formula; symmetry; system; theory; remark; result
diffusion of the interstitial F along the Σ5 (310)[001] symmetric tilt grain boundary in L12 Al3Sc; -; -; DFT (r2SCAN); not checked against measurements; defect segregation energy with respect to bulk Al3Sc (negative = bound) -1.45 eV
polar orthorhombic (Pca21) HfO2 with uncompensated vacancies on 3.12% of the O sites; -; (111) film at +2% biaxial strain, Hf32O62 cell, uniform polarization reversal through the tetragonal structure; DFT-PBEsol; "not checked against measurements; the tetragonal structure is distorted"; "energy barrier for polarization reversal 62.9 meV per formula unit; energy offset of the reversed-polarization state from the starting state, without dopant migration 2.0 meV per formula unit; switched charge density along c divided by two (Ps) 50.6 μC cm⁻²"
hydrogen at an interstitial site near the junction of orthorhombic-phase Hf0.5Zr0.5O2(100) and amorphous Al2O3; -; 3.5 Å deep in the amorphous Al2O3 measured from interface #1, number of bonds: 1 to O for charge +1 e, 2 to Al for charge -1 e; hybrid DFT (HSE06); "one site in one model; one charge is only metastable; its depth differs with its charge; this method missed its lab check; includes rebonding"; "vertical trap level above EV of orthorhombic Hf0.5Zr0.5O2 for charge 0 to +1 0.65 eV; E_relax after vertical transition (0 → +1) 5.13 eV; configuration-coordinate difference ΔQ between the +1 and 0 charge states 8.2 amu^½ Å"
polar orthorhombic (Pca21) HfO2 with Gd on 6.25% of the cation sites and compensating vacancies on 1.56% of the O sites; -; coherent with the (111) plane of the polar phase at -1% biaxial strain, in its own most stable orientation, one SQS supercell (Hf30Gd2O63); DFT (r2SCAN); not checked against measurements; "smallest pseudocubic lattice constant 5.033 Å; intermediate-length cell edge in the pseudocubic setting 5.084 Å; pseudocubic long-axis length 5.239 Å"
wurtzite CdS (P63mc) with Br on 1.39% of the S sites (2.8×10²⁰ cm⁻³); -; periodic array of neutral dopants, at the undoped r2SCAN+rVV10 lattice, no spin-orbit coupling; DFT (r2SCAN); not checked against measurements; "v_doped/v_undoped (band velocity at the Fermi surface, supercell folding corrected) 1; spectral weight retained by the unfolded band at EF 99 %; bromine admixture in the band at the Fermi energy 0.6 %; wavefunction weight of the undoped band on the replaced atom at kF 0.7 %"
adsorbate-free Mo(110); -; band of the antisymmetric C-H stretch of CH3 bonded to C (one mode per cell) at the reacting site before the step Et* + H* → C2H6 (earlier: C2H6 dissociates at a bond to H), lateral cell size 1.1 nm²; r2SCAN+rVV10; -; "average bond length for the stretching mode 1.092 Å; bond-projected interatomic force constant in Cartesian coordinates 30.4 eV/Å²"
intergranular diffusion of Al in fcc Ir along the (321)[-111] symmetric tilt CSL boundary (Σ7); -; -; DFT-PBEsol; the same calculation in r2SCAN missed its lab check; "energy of Al in the substitutional position above its ground-state configuration there 0.00 eV; energy of substitutional Al paired with an Ir-site vacancy, relative to the lowest-energy Al state there 1.25 eV; energy penalty for Al as an interstitial or interstitialcy relative to its most stable state there 1.17 eV"
tetragonal GeO2; -; oxygen divacancy (Vac_{O}–Vac_{O}), charge +1, spin 1/2, about C2h symmetry, nucleus: O with 3 Ge at 1.86 to 1.87 Å, 1.86 Å from the atom with the most spin, mean of 2 alike; hybrid DFT (HSE06); -; p-projected spin magnetization within the atom's PAW sphere 0.033 electrons
a shorted capacitor of polar (Pca21) ZrO2 (111) between Ru(0001) electrodes; -; 8 cation planes thick, hcp Ru strained to fit the film, abrupt single-domain model, polarization counted from cubic fluorite, planes counted from the interface that the polarization points away from; r2SCAN+rVV10; not checked against measurements; "mean cation Bader charge q_Bader in cation plane 1 2.58 e; mean cation Bader charge q_Bader in cation plane 2 2.68 e; mean cation Bader charge q_Bader in cation plane 3 2.68 e; mean cation Bader charge q_Bader in cation plane 4 2.68 e; mean cation Bader charge q_Bader in cation plane 5 2.68 e; mean cation Bader charge q_Bader in cation plane 6 2.68 e"
rhombohedral BaTiO3; -; Ag incorporated on the Ba sublattice (Ag_{Ba}), best-case growth conditions for incorporation, μ_Ag = 0 eV and μ_Ba = -5.79 eV with the elemental standard states as zero; r2SCAN with HSE06 band edges; not checked against measurements; "formation energy E_f of the defect with charge +1 for a Fermi level at the top of the valence band 1.17 eV; formation energy E_f of the defect with charge -1 for a Fermi level at the top of the valence band 3.19 eV; defect formation energy E^f for a mid-gap Fermi level 1.21 eV"
intermediate in the aqueous cleavage of the Si-O bond of Si(OH)3-OSO2OH (a cluster model of SiO2 in sulfuric acid) by water (helped by NH3); -; "3 further explicit waters, etchant at 1 mol/L, associative path; at this point: adduct"; ωB97M-V/SMD//B3LYP-D4; -; "WBI of the Si–O bond to the leaving group 0.48; central Si atomic charge (IAO) 1.87 e; partial charge on the leaving oxygen from intrinsic atomic orbital analysis -0.96 e"
bare Au(111) substrate; -; ordered monolayer of the amine C8H19N (R-NH2 → RNH2*, R = octyl), coverage 4.58 molecules nm⁻², 1 per surface cell; optB88-vdW on rev-vdW-DF2 geometries; "not checked against measurements; without the herringbone reconstruction"; reaction energy per molecule relative to the uncoated surface and gas-phase molecules (negative = favorable) -1.37 eV
bare rutile-phase SnO2 (110) substrate; -; "C atom (in C3H9Si; bonded to 3 H and Si; C-Si 1.85 Å; one of 2 alike) of reacted SiMe3Cl (split into C3H9Si (on O) and Cl (on Sn)), areal coverage of 0.78 per square nanometer"; r2SCAN ΔSCF on r2SCAN+rVV10 geometries; "its lab check passed, but had no case like this; other products may be lower"; BE(C 1s) relative to E_vac of the surface prior to adsorption (single-line experimental calibration) 289.47 eV
a-Al2O3 with OH coverage of 7.2 nm⁻²; -; "N atom (in C10H31N5Ta; bonded to 2 C and Ta; one of 4 alike) of reacted Ta(NMe2)5 (turned into C10H31N5Ta (with H from the slab, on O)), areal coverage of 0.45 per square nanometer"; HSE06 ΔSCF on r2SCAN+rVV10 geometries; "not checked against measurements; one small patch, and a learned potential made the glass; the surface is metastable, as it has a lower form; other products may be lower"; ΔBE(N 1s) referenced to N with 2 C neighbors and one Ta neighbor in gaseous Ta(NMe2)5, 5-atom average 0.01 eV
(La, Sb) co-doped rutile TiO2 with 1 La and 1 Sb on Ti sites in 16 formula units; -; lowest-energy config. found, stress = 0, SG P1, ideal rutile axes, a ≤ b; r2SCAN+rVV10; "this method missed its lab check; the rutile cell is partly reconstructed; the rutile cell can't hold a distortion that may lower it; the cell is polar, so this may be a frozen ferroelectric's response; undoped rutile TiO2 comes out much too soft"; "a-axis soft-mode frequency 70 1/cm; soft-mode frequency ωs in the b direction 70 1/cm; ω_soft (E ∥ c) 40 1/cm; soft-mode fraction of the ionic dielectric constant along a 0.12; b-axis soft-mode contribution normalized to the b-axis ionic dielectric constant 0.13; fraction of the c-axis ionic permittivity due to the soft mode 0.20"
zinc-blende AlAs; F-43m; Ni incorporated on the Al sublattice (Ni_{Al}), charge state 0, 3 unpaired spins, defect concentration 1e20 cm⁻³, at 300 K in the relaxation time approximation; HSE06 (partly with r2SCAN force constants) + T-matrix and Boltzmann transport; "the same calculation in r2SCAN missed its lab check; leaves out scattering by the defect's spin or reorientation"; "upper cutoff frequency for 50% of the cumulative phonon thermal conductivity 1.7 THz; Λph at 50% cumulative κph 340 nm"